First-principles data

According to GGA-PBEsol, La3Ru4Fe4B6 (space group Fmm2, No. 42) has a cell parameter a of 5.297 Å, a cell length b of 9.747 Å, a length of lattice vector c of 16.80 Å, a density of 8.497 g/cm3, an avg. NN distance r_NN of 2.223 Å and a minimum distance from Ru to its nearest neighbors of 2.165 Å.
According to GGA-PBE, IrCu2 (space group I4/mmm, No. 139) (remark: without LO-TO splitting) has an ω_max(Γ) of 226 cm^-1.
According to GGA-PBE, CaGe2 (calcium digermanide) (space group P-3m1, No. 164) has a volume of 23.7 A^3/atom.
According to Stillinger-Weber (force field), Cd7S6Se (space group R3m, No. 160) has a C44 of 37.25 GPa.
According to GGA-PBE, Pt2CuAl6 (space group I4/mmm, No. 139) has a cell parameter a of 4.160 Å, a length of lattice vector c of 17.77 Å, a density of 6.649 g/cm3, an avg. NN distance r_NN of 2.543 Å, a minimum distance from Cu to its nearest neighbors of 2.522 Å and a longest Cu–X distance (X = first-shell neighbor) of 2.522 Å.
According to GGA-PBE, cubic barium titanate (P = 3 GPa) has a bulk modulus B of 175 GPa. In the lab, BaTiO3 (cubic perovskite, Pm-3m) at ambient pressure shows a bulk modulus of 200 GPa.
At the PBE+U level, K6MnO4 (space group P6_3mc, No. 186) shows a formation energy of -1.45 eV/atom.
At the GFN1-xTB (tight binding) level, α-silicon nitride (space group P31c, No. 159) (ε_biax = +0.5% in the (0001) plane) shows an electron effective mass of 0.83 m0. Experiment gives Si3N4 (amorphous) an electron mass of 0.5 m_e (film, approximate value).
According to r²SCAN, Cd4TeSeS2 (space group Cm, No. 8) has a Cd-site bond length averaged over the 4 nearest neighbours of 2.652 Å.
According to GGA-PBE, Al3PAs2 (space group Imm2, No. 44) has a harmonic mean of the directional hole effective masses of 0.268 m0, an isotropic shear modulus μ (Hill approximation) of 42.19 GPa and an E_VRH of 106.0 GPa.
According to r²SCAN, Hg2CuSn (space group Fm-3m) has a density of states within about 0.2 eV of the Fermi energy of 0.479 states/eV per atom and an avg. Fermi velocity v_F of 11.39 10⁵ m/s.
According to r²SCAN, Ge4SSe7 (space group C2, No. 5) has an electron effective mass of 1.14 m0.
At the GGA-PBE level, alpha-manganese sulfate (ε_biax = -0.75% in the (100) plane) shows an electron effective mass of 1.89 m0.
According to MACE-MPA-0+D3(BJ) (machine-learned potential), Zn4GeSiO8 (space group I-4, No. 82) (-1% [110] uniaxial strain) has a strain energy E_s of 0.367 meV per atom and a σ_uniaxial (tensile > 0) of -0.976 GPa.
According to PBE0@PBE, HfSiO4 (hafnium silicate) (space group Cmmm, No. 65) (ε_biax = -3% in the (001) plane) has a calculated smallest direct gap of 4.678 eV.
At the rev-vdW-DF2 level, Ta3Mn3Sb2 (space group Pmm2) (+2.4% biaxial strain in the (010) plane) shows a net magnetization of 0.71 μ_B/atom.
According to optB88-vdW, MnAs (manganese arsenide) (space group P6_3/mmc, No. 194) (initial structure: P63/mmc) has a formation energy of -0.21 eV/atom. Experiment gives it a formation enthalpy of -57.3 kJ/mol (kaneite, single crystal, 298.15 K).
According to r²SCAN, Mg2Cu3O5 (space group Imm2) has a density of 4.636 g/cm3, an avg. NN distance r_NN of 1.934 Å, a cell parameter a of 3.209 Å, a cell length b of 15.78 Å, a length of lattice vector c of 4.516 Å and a Cu-site bond length averaged over the 4 nearest neighbours of 1.947 Å.
According to PBE+D3(BJ), WMoS2Se2 (space group Pm, No. 6) (remark: doubtful) has an electron effective mass of 0.57 m0.
According to MACE-MPA-0 (machine-learned potential), Ti4HgPbC2 (space group P-6m2, No. 187) (ε_biax = -1% in the (11-20) plane) has a volume of 15.2 A^3/atom.
According to rigid-ion Morse (force field), monoclinic zirconia (ε_biax = +1.6% in the (100) plane, all other strains zero) has a strain energy E_s of 10.62 meV per atom and an average of the two in-plane principal stresses (tension taken as positive) of 8.734 GPa.
According to GGA-PBE, MgZn2O3 (space group P3m1, No. 156) (ε_biax = +1.5% in the (0001) plane) has a strain energy E_s of 3.988 meV per atom and an average of the two in-plane principal stresses (tension taken as positive) of 3.511 GPa.
At the r²SCAN+rVV10 level, InSb (indium antimonide) (space group P4/nmm, No. 129) (using the InBi cell parameters) (remark: doubtful) shows a total DOS at the Fermi energy of 0.266 states/eV per atom and an avg. Fermi velocity v_F of 6.082 10⁵ m/s.
At the r²SCAN level, NaVS2 (space group P-3m1) shows a largest local magnetic moment (spin contribution) of 1.819 μB.